Computed values

## Hf$_2$O$_8$TiZr in I-4, -2.4% (100) biaxial strain
DFT (PBEsol) results
remark: doubtful
E$_{strained}$ − E$_{unstrained}$: 15.92 meV per atom

## Ti3V2N5 in R-3m, +2% uniaxial strain along [0001]
GFN1-xTB (tight binding) results
E$_{strained}$ − E$_{unstrained}$: 3.106 meV per atom
applied uniaxial stress (σ > 0 for tension): 4.683 GPa

## Na$_2$NbO$_6$Ta in R3, sheared by +0.75% between the [1-100] and [0001] axes
DFT (PBEsol) results
E$_{strained}$ − E$_{unstrained}$: 0.058 meV per atom
shear component of the stress tensor: 0.205 GPa

## Si6C5Ge in Cm, -1.5% biaxial strain in the (010) plane
PET-OMAD-S (machine-learned potential) results
E$_{strained}$ − E$_{unstrained}$: 7.532 meV per atom
average in-plane normal stress (+ tensile, − compressive): -6.945 GPa

## Cd$_3$Se$_2$Te$_4$Zn$_3$ in P3m1, +3% [1-100] uniaxial strain
Stillinger-Weber (force field) results
E$_{strained}$ − E$_{unstrained}$: 4.972 meV per atom
applied uniaxial stress (σ > 0 for tension): 1.889 GPa

## tetragonal potassium metaniobate, (001) biaxial strain, ε$_∥$ = +2.25%, ε$_⊥$ = 0
MACE-MPA-0 (machine-learned potential) results
E$_{strained}$ − E$_{unstrained}$: 15.12 meV per atom
average in-plane normal stress (+ tensile, − compressive): 7.478 GPa

## C$_8$Hf$_5$Nb$_3$ in P4/mmm, +1.5% (100) biaxial strain
PET-MAD-S 1.6 (machine-learned potential) results
E$_{strained}$ − E$_{unstrained}$: 8.587 meV per atom
average in-plane normal stress (+ tensile, − compressive): 7.485 GPa

## delta-AuSn in P63/mmc, -1% uniaxial strain along [1-100]
PET-OMAD-S (machine-learned potential) results
E$_{strained}$ − E$_{unstrained}$: 0.496 meV per atom
applied uniaxial stress (σ > 0 for tension): -0.656 GPa

## GeSb$_2$SeTe$_3$, free-standing 2D crystal, -1% uniaxial strain along the shortest lattice vector
DFT (PBE) results
E$_{strained}$ − E$_{unstrained}$: 0.565 meV per atom
σ$_{2D}$ (uniaxial, tensile positive): -0.799 N/m

## As$_3$Ga$_2$In$_4$P$_3$ in Cm, -0.5% (001) biaxial strain
PET-MAD-S 1.6 (machine-learned potential) results
E$_{strained}$ − E$_{unstrained}$: 0.500 meV per atom
average in-plane normal stress (+ tensile, − compressive): -0.650 GPa

## Fe$_6$GeSi in P4/mmm, -2% (001) biaxial strain
SevenNet-0 (machine-learned potential) results
E$_{strained}$ − E$_{unstrained}$: 4.642 meV per atom
average in-plane normal stress (+ tensile, − compressive): -3.286 GPa

## AlB$_2$N$_3$ in Cmc2$_1$, (010) biaxial strain, ε$_∥$ = +1.6%, ε$_⊥$ = 0
MACE-MPA-0 (machine-learned potential) results
E$_{strained}$ − E$_{unstrained}$: 7.458 meV per atom
average in-plane normal stress (+ tensile, − compressive): 9.848 GPa

## Cd3ZnS2Se2 in Pm, -1.5% uniaxial strain along [010]
Stillinger-Weber (force field) results
E$_{strained}$ − E$_{unstrained}$: 1.664 meV per atom
applied uniaxial stress (σ > 0 for tension): -1.435 GPa

## GeSiSn in P3m1, [0001] axis strained by +2.4%, remaining dimensions unchanged
GFN1-xTB (tight binding) results
E$_{strained}$ − E$_{unstrained}$: 5.375 meV per atom
applied uniaxial stress (σ > 0 for tension): 2.707 GPa

## PdRh in R-3m, +2.25% (0001) biaxial strain
DFT (PBEsol) results
remark: doubtful
E$_{strained}$ − E$_{unstrained}$: 18.48 meV per atom

## Ge$_5$Sn$_3$ in Pm, (001) biaxial strain, ε$_∥$ = +1%, ε$_⊥$ = 0
PET-OMAD-S (machine-learned potential) results
E$_{strained}$ − E$_{unstrained}$: 1.948 meV per atom
average in-plane normal stress (+ tensile, − compressive): 1.114 GPa

## half-Heusler titanium cobalt antimonide, +2.4% (111) biaxial strain
PET-OMat-S (machine-learned potential) results
E$_{strained}$ − E$_{unstrained}$: 13.54 meV per atom
average in-plane normal stress (+ tensile, − compressive): 5.228 GPa

## GeO$_8$Si$_2$Sn in P2/m, [010] axis strained by +3%, remaining dimensions unchanged
DFT (PBE) results
E$_{strained}$ − E$_{unstrained}$: 12.01 meV per atom
applied uniaxial stress (σ > 0 for tension): 13.45 GPa

## Li3PS4 in I-42m, -2% uniaxial strain along [110]
RPBE+D3 results
E$_{strained}$ − E$_{unstrained}$: 0.658 meV per atom
applied uniaxial stress (σ > 0 for tension): -0.514 GPa

## inverse perovskite AlNTi$_3$, +3% [110] uniaxial strain
DFT (r2SCAN) results
remark: doubtful
E$_{strained}$ − E$_{unstrained}$: 1.949 meV per atom

## As$_2$GaIn in P3m1, -3% (10-10) biaxial strain
PET-OMat-S (machine-learned potential) results
E$_{strained}$ − E$_{unstrained}$: 16.26 meV per atom
average in-plane normal stress (+ tensile, − compressive): -3.398 GPa

## Si$_3$Sn$_5$ in Cm, sheared by +2.25% between the [010] and [001] axes
PET-MAD-S 1.6 (machine-learned potential) results
E$_{strained}$ − E$_{unstrained}$: 1.329 meV per atom
shear component of the stress tensor: 0.643 GPa

## dipotassium trisulfide in Cmc2$_1$, -1.5% (001) biaxial strain
r2SCAN+D3(BJ)-ATM results
E$_{strained}$ − E$_{unstrained}$: 1.691 meV per atom
average in-plane normal stress (+ tensile, − compressive): -0.681 GPa

## HfO$_8$Ti$_2$Zr in C222, +1.5% [010] uniaxial strain
PET-MAD-S 1.6 (machine-learned potential) results
E$_{strained}$ − E$_{unstrained}$: 1.066 meV per atom
applied uniaxial stress (σ > 0 for tension): 1.814 GPa